DFT results

| compound | space group | theory | result |
|---|---|---|---|
| orthorhombic CuAuGa2 | Imm2 | r2SCAN | permittivity at 633 nm (ε1) -9.0; permittivity at 633 nm (ε2) 34 |
| monoclinic SnAsSe4 | C2/m | r²SCAN+rVV10 | electrons per atom (filled shells, Sn 5s) 1.3; band centre from the Fermi level (filled shells, Sn 5s) -7.86 eV; electrons per atom (filled shells, Sn 5p) 2.1; electrons per atom (filled shells, As 4s) 1.8; band centre from the Fermi level (filled shells, As 4s) -10.75 eV; electrons per atom (filled shells, As 4p) 2.8 |
| orthorhombic Sr3ZnGa | Cmcm | r²SCAN+rVV10 | unscreened plasma energy of free electrons 2.69 eV; least unscreened plasma energy over polarisations 2.53 eV; lowest plasmon 9.33 eV; plasmonic quality −ε1/ε2 at 633 nm 0.77; sunlight absorbed by an opaque piece 36 %; daylight through a 10 nm film 43 % |
| tetragonal Ba3SnS5 | I4/mcm | r²SCAN+rVV10 | energy of formation -1.85 eV per atom |
| hexagonal Zr3NiRhIrAl3 | P-6 | r2SCAN | nearest neighbours (Ni–Al) 2.46 Å; nearest neighbours (Ir–Al) 2.73 Å; nearest neighbours (Rh–Al) 2.73 Å; nearest neighbours (Zr–Ir) 2.76 Å |
| RbFeVSe3 | P21/m | r2SCAN | energy of formation -0.96 eV per atom |
| rhombohedral C8H24As6BiN2RbS12 | R-3 | r²SCAN+rVV10 | mean Bader charge (S) -0.74 e |
| triclinic C26H34I2N6Ni | P-1 | r²SCAN+rVV10 | electron density of states mass 7.8 m_e; effective density of conduction states at 300 K 5.4e+20 per cm³; distance to the next conduction band 0.03 eV; hole mass 41 m_e; hole density of states mass 16 m_e; effective density of valence states at 300 K 1.5e+21 per cm³ |
| orthorhombic Hf5Zr5Sb6 | Amm2 | r2SCAN | states at Fermi level with spin-orbit coupling 0.69 per eV per atom |
| Mn2AuGa | P4/mmm | r2SCAN | quadrupole coupling size (Ga) 20.1 MHz; highest NQR line (Ga) 10.0 MHz |
| Ba5V3O12Cl | P63/m | r2SCAN | electrons per atom (filled shells, Ba 5p) 5.9; band centre from the valence band top (filled shells, Ba 5p) -9.92 eV; electrons per atom (filled shells, V 3d) 3.0; band centre from the valence band top (filled shells, V 3d) -2.52 eV; electrons per atom (filled shells, O 2p) 5.0; band centre from the valence band top (filled shells, O 2p) -1.48 eV |
| orthorhombic MnGa2SbO8 | Cmmm | r²SCAN+U | energy of formation -1.77 eV per atom |
| Ca2HoSbO6 | R3 | r2SCAN | mean Bader basin volume (Ca) 12.2 Å³; mean Bader basin volume (Ho) 12.8 Å³; mean Bader basin volume (Sb) 9.0 Å³; mean Bader basin volume (O) 14.5 Å³ |
| tetragonal CrMn5Fe2 | I4/mmm | r2SCAN | magnetisation 1.19 T; spin polarisation at Fermi level -70 % |
| orthorhombic BaCuCrS3 | Cmcm | r2SCAN | bulk over shear modulus 1.72; longitudinal sound speed 5.03 km/s; transverse sound speed 2.88 km/s; mean sound speed 3.20 km/s; Debye temperature 350 K; minimum lattice thermal conductivity 0.81 W/(m K) |
| tetragonal CaPdGaGe2 | I4mm | r2SCAN | nearest neighbours (Pd–Ga) 2.44 Å; nearest neighbours (Pd–Ge) 2.49 Å; nearest neighbours (Ca–Ga) 3.28 Å |
| KBa2RhH8 | P-3m1 | r2SCAN | computed least direct gap 2.85 eV |
| monoclinic CoNi6Rh2 | C2/m | r2SCAN | net moment 0.89 μB per atom |
| orthorhombic Y2InAl | Amm2 | r2SCAN | resistivity times mean free path along worst axis 30.8 ×10⁻¹⁶ Ω m²; spin polarisation of current 38 % |
| tetragonal La3TaPd12 | P4/mmm | r2SCAN | colour CIELAB (L*) 77; colour CIELAB (a*) 0.00; colour CIELAB (b*) 1; colour CIELAB (C*) 1 |
| Tl3(SeO4)2 | R-3m | r²SCAN+rVV10 | absorption of a small sphere in water (400 to 700 nm) 2.0 μm²/μm³; absorption of a small sphere in water (700 to 1350 nm) 1.0 μm²/μm³ |
| tetragonal TiTaSi2Sb2 | P4mm | r2SCAN | states at the Fermi level 0.29 per eV per atom |
| rhombohedral NaAlSbH | R-3m | r2SCAN | nearest neighbours (Al–H) 1.65 Å; nearest neighbours (Na–H) 2.58 Å; nearest neighbours (Al–Sb) 2.67 Å; nearest neighbours (Na–Sb) 3.32 Å |
| triclinic TlPuGeS4 | P-1 | r²SCAN+rVV10 | mean Bader basin volume (Tl) 30.1 Å³; mean Bader basin volume (Pu) 20.4 Å³; mean Bader basin volume (Ge) 12.1 Å³; mean Bader basin volume (S) 28.5 Å³ |
| Th5AsS4 | Immm | r2SCAN | permittivity at 633 nm (ε1) -9.0; permittivity at 633 nm (ε2) 5.2 |
| monoclinic NaNb2O4(AsO4) | P2_1/c | r²SCAN shifted to the HSE06 gap | refractive index at long wavelengths 1.98; electronic permittivity 3.93; refractive index at 589 nm 2.03; birefringence at long wavelengths 0.060; birefringence at 589 nm 0.068; Abbe number 28 |
| trigonal CaInIrO6 | P-31c | r2SCAN | site moments (Ir) 0.76 μB; site moments (O) 0.12 μB |
| Ba4RhIn | C2/c | r2SCAN | energy of formation -0.32 eV per atom |
| monoclinic SrGa2I8 | C2/m | r²SCAN+rVV10 | electron mass (normal to the bc plane) 0.39 m_e; electron mass (along b) 0.80 m_e; electron mass (along c) 1.6 m_e |
| tetragonal Sc2MgSn | P4/mmm | r2SCAN | net moment 0.00 μB per atom |
| monoclinic CuAuSe3S | P2_1/m | r2SCAN | mean Bader basin volume (Cu) 14.0 Å³; mean Bader basin volume (Au) 22.2 Å³; mean Bader basin volume (Se) 24.1 Å³; mean Bader basin volume (S) 21.8 Å³ |
| monoclinic K3LaNd2Te6 | C2/m | r²SCAN+rVV10 | distance to the next valence band 0.00 eV |